Calculated properties

Calculations on Cr2Ni9Rh (P4/mmm) with r²SCAN yield a reflectance (450 nm) of 64 %, a reflectance (550 nm) of 62 %, a reflectance (633 nm) of 65 % and a reflectance (650 nm) of 65 %.

Calculations on Ir3InGa2 (P4/mmm, #123) with r²SCAN yield a reflectance (450 nm) of 41 %, a reflectance (550 nm) of 46 %, a reflectance (633 nm) of 49 % and a reflectance (650 nm) of 50 %.

Calculations on MgRh6Ge3P (P-6m2) with r²SCAN yield a reflectance (450 nm) of 43 %, a reflectance (550 nm) of 51 %, a reflectance (633 nm) of 50 % and a reflectance (650 nm) of 49 %.

Calculations on Fe3Ni2Pd (Cmmm, #65) with r²SCAN yield a reflectance (450 nm) of 57 %, a reflectance (550 nm) of 63 %, a reflectance (633 nm) of 64 % and a reflectance (650 nm) of 64 %.

Calculations on MgPdAuZn (Pmmm, #47) with r²SCAN yield a reflectance (450 nm) of 55 %, a reflectance (550 nm) of 65 %, a reflectance (633 nm) of 68 % and a reflectance (650 nm) of 70 %.

Calculations on Sc4As3P (Cmmm) with r²SCAN yield a reflectance (450 nm) of 40 %, a reflectance (550 nm) of 41 %, a reflectance (633 nm) of 42 % and a reflectance (650 nm) of 43 %.

With r²SCAN, we obtain for Y6Ir2Ga (Immm, #71) a reflectance (450 nm) of 49 %, a reflectance (550 nm) of 54 %, a reflectance (633 nm) of 53 % and a reflectance (650 nm) of 54 %.

With r²SCAN, we obtain for Sc4RhCu2Ag (R-3m) a reflectance (450 nm) of 31 %, a reflectance (550 nm) of 36 %, a reflectance (633 nm) of 52 % and a reflectance (650 nm) of 54 %.